First-principles data

We ran r2SCAN+U on K3Cu2O5 (space group Cmmm) and found that its atomic volume is 18.3 A^3/atom.
We ran r2SCAN on tetragonal Al5Fe4 (space group I4/mmm, #139) (remark: not an altermagnet) and found that its degree of spin polarisation of a current flowing in the best direction is 0.00 %, its maximal altermagnetic spin-splitting energy is 0.00 eV and its average altermagnetic spin splitting is 0.000 eV.